DFT results

WSSe, sheet, +3% in-plane biaxial strain
functional: PBEsol
remark: doubtful
ionization potential: 5.04 eV

arsenic telluride, sheet
functional: HSE06
ionization potential: 4.99 eV

ZrSn$_{2}$PtSe$_{8}$, sheet, +2.25% in-plane biaxial strain
functional: PBEsol
ionization potential: 5.92 eV

FeInO$_{2}$Cl$_{2}$, sheet
functional: revPBE
remark: doubtful
ionization potential: 6.55 eV

ZnTeMoO$_{6}$, sheet, at the lattice parameters of CdTeMoO$_{6}$
functional: PBEsol
ionization potential: 7.94 eV

GST124, sheet, uniaxial strain ε$_{yy}$ = -1%, y in-plane and ⊥ shortest lattice vector
functional: r2SCAN
remark: doubtful
ionization potential: 4.63 eV

Sn$_{2}$SSe$_{3}$, sheet
functional: PBE
remark: doubtful
ionization potential: 5.97 eV

zirconium disulfide, sheet
functional: PBE
ionization potential: 6.86 eV

GaS, sheet
functional: PBE+D4
ionization potential: 6.37 eV

GeSb$_{2}$Se$_{4}$, sheet
functional: HSE06@PBE
remark: doubtful
ionization potential: 5.86 eV

MgZnCl$_{4}$, sheet
functional: PBE
ionization potential: 7.95 eV

ScBiSb2Se6, sheet
functional: r2SCAN
remark: doubtful
ionization potential: 6.10 eV

cadmium iodide, sheet, +2.25% in-plane biaxial strain
functional: PBEsol
ionization potential: 6.44 eV

W$_{2}$SSe$_{3}$, sheet
functional: PBE+SOC
remark: doubtful
ionization potential: 5.15 eV

PbCl2, sheet, +1.5% biaxial strain in its plane
functional: WC
ionization potential: 7.22 eV

lead(II) oxide, sheet
functional: PBEsol
ionization potential: 4.69 eV